Computed values

EuCd₂Sb₂ [P3̄m1, #164] by r2SCAN+U -> mean spins with what they induce (Eu) 6.98 μB